Calculated properties

1. Au2N2Sr5 in C2/m: r²SCAN+rVV10 unscreened plasma energy of free electrons 1.78 eV, least unscreened plasma energy over polarisations 1.50 eV, lowest plasmon 9.58 eV, sunlight absorbed by an opaque piece 63 %, daylight through a 10 nm film 47 %, width of hyperbolic range 0.00 eV
2. SrCaAu3 in Cmcm: r²SCAN unscreened plasma energy of free electrons 4.09 eV, least unscreened plasma energy over polarisations 3.73 eV, lowest plasmon 7.79 eV, plasmonic quality −ε1/ε2 at 633 nm 0.50, sunlight absorbed by an opaque piece 44 %, daylight through a 10 nm film 45 %
3. Al3BaPt2 in Cmcm: r²SCAN unscreened plasma energy of free electrons 3.12 eV, least unscreened plasma energy over polarisations 2.56 eV, lowest plasmon 11.71 eV, plasmonic quality −ε1/ε2 at 633 nm 0.15, sunlight absorbed by an opaque piece 45 %, daylight through a 10 nm film 33 %
4. AgMgPdSc in F-43m: r²SCAN unscreened plasma energy of free electrons 6.13 eV, lowest plasmon 11.30 eV, plasmonic quality −ε1/ε2 at 633 nm 0.77, sunlight absorbed by an opaque piece 31 %, daylight through a 10 nm film 50 %, mean interband ε2 from 800 to 2500 nm 22